First-principles data

Compound	Space group	Functional	Result
C₆H₆Au₂N₄Sn	C2/c	r2SCAN+rVV10 shifted to the HSE06 gap	nb(589 nm) 1.86; principal refractive index at 589 nm (5° from a) 1.97; n (λ = 589 nm, E nearly ⊥ ab) 2.10
F8 Hg1 Na2 Rb1	P1̄	r2SCAN shifted to the HSE06 gap	n (λ = 589 nm, E at 25° to b) 1.68; n (λ = 589 nm, E nearly ⊥ ab) 1.74; principal refractive index at 589 nm (26° from a) 1.91
ZnSn2F6	C2/m	r2SCAN+rVV10 shifted to the HSE06 gap	principal refractive index at 589 nm (5° from a) 1.80; n (λ = 589 nm, E nearly ⊥ ab) 1.85; nb(589 nm) 1.94
PdC₈O₂N₂H₁₀I₂	P1̄	r2SCAN+rVV10 shifted to the HSE06 gap	principal refractive index at 589 nm (20° from a) 1.83; principal refractive index at 589 nm (axis inclined 46° to c) 1.92; n (λ = 589 nm, E at 53° to b) 2.05
Ag1 Cl8 Fe2 Tl1	R3̄	r2SCAN+U+rVV10 shifted to the HSE06 gap	refractive index perpendicular to the c axis at 589 nm 2.12; refractive index along the c axis at 589 nm 2.07
Cl8 Cr1 Rb5	Cmmm	r2SCAN+U+rVV10 shifted to the HSE06 gap	refractive index at 589 nm for light polarized along a 1.56; nb(589 nm) 1.56; refractive index along the c axis at 589 nm 1.57
Ca2 Sb1	I4/mmm	r2SCAN+rVV10 shifted to the HSE06 gap	refractive index perpendicular to the c axis at 589 nm 3.39; refractive index along the c axis at 589 nm 2.25
SrGeAs2	C2/c	r2SCAN+rVV10 shifted to the HSE06 gap	index of refraction at 589 nm for light polarized perpendicular to the ab-plane 3.63; nb(589 nm) 4.05; refractive index at 589 nm for light polarized along a 4.05
C₅H₅NICl (pyridine iodine monochloride)	P1̄	r2SCAN+rVV10 shifted to the HSE06 gap	principal refractive index at 589 nm (49° from a) 1.73; n (λ = 589 nm, E at 47° to b) 2.03; n (λ = 589 nm, E at 44° to b) 2.19
I2 Na1 Rb1	R3̄m	r2SCAN+rVV10 shifted to the HSE06 gap	refractive index perpendicular to the c axis at 589 nm 1.81; refractive index along the c axis at 589 nm 1.82
Mn₃(PO₄)₂ (manganous phosphate)	P1̄	r2SCAN+U shifted to the HSE06 gap	principal refractive index at 589 nm (axis inclined 31° to c) 1.70; n (λ = 589 nm, E at 10° to b) 1.73; principal refractive index at 589 nm (45° from a) 1.73
Cl6 Cs1 Mn1 Pb1	P1	r2SCAN+U+rVV10 shifted to the HSE06 gap	principal refractive index at 589 nm (axis inclined 37° to c) 1.83; principal refractive index at 589 nm (30° from a) 2.06; n (λ = 589 nm, E at 3° to b) 2.24
RbBC₄N₄ (rubidium tetracyanoborate)	I4₁/a	r2SCAN shifted to the HSE06 gap	refractive index perpendicular to the c axis at 589 nm 1.57; refractive index along the c axis at 589 nm 1.55
Ag2 Ba1 Se2	I4₁/amd	r2SCAN+rVV10 shifted to the HSE06 gap	refractive index perpendicular to the c axis at 589 nm 2.56; refractive index along the c axis at 589 nm 2.65
Pa2 Rb2 S5	Cmce	r2SCAN+rVV10 shifted to the HSE06 gap	refractive index at 589 nm for light polarized along a 2.46; nb(589 nm) 2.13; refractive index along the c axis at 589 nm 2.13
Al1 Ga1 Se3	Cmc2₁	r2SCAN+rVV10 shifted to the HSE06 gap	refractive index at 589 nm for light polarized along a 2.82; nb(589 nm) 2.70; refractive index along the c axis at 589 nm 2.96
Na3SbO4	P2/c	r2SCAN shifted to the HSE06 gap	refractive index at 589 nm for light polarized along a 1.72; nb(589 nm) 1.76; index of refraction at 589 nm for light polarized perpendicular to the ab-plane 1.78
Li1 S7 Si1 Y3	P6₃	r2SCAN shifted to the HSE06 gap	refractive index perpendicular to the c axis at 589 nm 2.62; refractive index along the c axis at 589 nm 2.63
As1 Ca1 N1 Sr2	P4/mmm	r2SCAN+rVV10 shifted to the HSE06 gap	refractive index perpendicular to the c axis at 589 nm 3.25; refractive index along the c axis at 589 nm 3.15
Br1 Ga1 S1	Pca2₁	r2SCAN+rVV10 shifted to the HSE06 gap	refractive index at 589 nm for light polarized along a 2.17; nb(589 nm) 2.19; refractive index along the c axis at 589 nm 2.21
Al1 F6 Tl1 Zn1	Imma	r2SCAN shifted to the HSE06 gap	refractive index at 589 nm for light polarized along a 1.57; nb(589 nm) 1.56; refractive index along the c axis at 589 nm 1.57
C8H14CuN4O6	P21	r2SCAN+rVV10 shifted to the HSE06 gap	principal refractive index at 589 nm (45° from a) 1.53; principal refractive index at 589 nm (axis inclined 37° to c) 1.63; nb(589 nm) 1.74
C₇H₈BrNO	P1̄	r2SCAN+rVV10 shifted to the HSE06 gap	principal refractive index at 589 nm (31° from a) 1.66; principal refractive index at 589 nm (axis inclined 46° to c) 1.77; n (λ = 589 nm, E at 22° to b) 1.97
IO₂ (iodine dioxide)	P2₁/c	r2SCAN+rVV10 shifted to the HSE06 gap	principal refractive index at 589 nm (14° from a) 2.25; nb(589 nm) 2.37; principal refractive index at 589 nm (axis inclined 12° to c) 2.62